[RPBE on rescaled rev-vdW-DF2 geometries] subsurface interstitial H under the Ni-terminated δ-Ni2Si(100) surface, axes b < a < c, 1.9 H atoms/nm², most stable site 2.15 to 4.3 Å deep (remark: the same calculation in rev-vdW-DF2 missed its lab check on pure metals): ΔE vs. H(ads) = 1.13 eV
[RPBE on rescaled rev-vdW-DF2 geometries] H at a subsurface interstitial site of Pt(111), 7 H adatoms per cell (14.8 nm⁻²), the most weakly bound one moved to its preferred subsurface site no deeper than 2.15 Å while the rest remain adsorbed (remark: the same calculation in rev-vdW-DF2 missed its lab check on pure metals): ΔE vs. H(ads) = 0.60 eV